Calculated properties

compound; space group; case; theory; E_vac − E_VBM [eV]; expt.
SnTiO₄; I4₁md; (1 1 0) slab, thickness t = 9.5 Å; PBE; 7.75; -
MgSiP2; Pna21; (010) surface, 12.1 Å film; r2SCAN; 5.86; -
NaBaP; P6̄2m; (101̄0) slab, thickness t = 20.4 Å; HSE06@PBE; 2.76; -
wurtzite InSb; -; (112̄0) slab, thickness t = 4.6 Å; revTPSS; 5.06; InSb (F-43m): ionisation energy = 4.77 eV (photothreshold)
rock-salt SrO; -; (1 1 0) slab, thickness t = 7.2 Å; r2SCAN; 3.25; -
SnGeO4; I-4m2; (100) surface, 5.9 Å film; RPBE; 6.14; -
ScAlO₃; R3c; (112̄0) slab, thickness t = 5.1 Å; LDA; 6.77; -
orthorhombic tridymite (SiO₂); C222₁; (1 1 0) slab, thickness t = 4.4 Å; LDA; 8.65; SiO2 (amorphous): ionisation energy = 9.4 eV